Computed values

With rev-vdW-DF2, we obtain for CoI2(ads) on CoAl(110) with Al/Co termination (remark: this method missed its lab check) an adsorption energy E_ads (negative = bound) of -4.06 eV and an energy of formation from Co(s), HI(g) and H2(g) of -2.98 eV.
With vdW-DF2, we obtain for CO on NH-terminated TiN(111), with 1 ML NH in the next-layer N sites (adsorbed without dissociation, 1.08/nm²) (remark: not checked against measurements; an idealized termination; a bond of the surface opens) an adsorption energy (negative if bound) of -0.11 eV.
With optB88-vdW//rev-vdW-DF2, we obtain for RuF3* on Ru(0001) (remark: the same calculation in rev-vdW-DF2 missed its lab check; some starts fell apart, so it may be short-lived) an adsorption energy E_ads (negative = bound) of -4.53 eV and an energy of formation from Ru(s), HF(g) and H2(g) of -0.42 eV.
With RPBE-D3//r2SCAN+rVV10, we obtain for SiH3 adsorbate on a bare silicon (100) substrate, p(2×2) buckled-dimer surface (adsorbed without dissociation, 0.85/nm²) (remark: the same calculation in r2SCAN+rVV10 missed its lab check; at best metastable, as a reacted form is lower in r2SCAN+rVV10) an adsorption energy (negative if bound) of -2.52 eV.
Calculations on F2 adsorbed on α-quartz SiO2(0001) with 9.7 × 10¹⁴ geminal silanols per cm² (adsorbed without dissociation, 0.70/nm²) with rev-vdW-DF2//r2SCAN+rVV10 (remark: the same calculation in r2SCAN+rVV10 missed its lab check; at best metastable, as a reacted form is lower in r2SCAN+rVV10) yield an adsorption energy (negative if bound) of -0.11 eV.
Calculations on MoF6 adsorption on clean P4_2/mnm SnO2(110) (adsorbed without dissociation, 0.78/nm²) with r2SCAN+rVV10 (remark: not checked against measurements; the gap nearly closes, so it's sensitive to the cell and method; depends on the slab's thickness; at best metastable, as a reacted form is lower in r2SCAN+rVV10) yield an adsorption energy (negative if bound) of -1.04 eV.
Calculations on BuOH adsorbed on diamond(100)-(2×1), with one H on each dimer atom (coverage 0.99 per nm², intact) with r2SCAN+rVV10 (remark: not checked against measurements) yield an adsorption energy (negative if bound) of -0.41 eV.
Calculations on Si(OEt)4 adsorbed on fluorinated α-Al2O3(0001), with 15.3 bridging F per nm² (adsorbed without dissociation, 0.73/nm²) with rev-vdW-DF2//r2SCAN+rVV10 (remark: not checked against measurements) yield an adsorption energy (negative if bound) of -0.58 eV.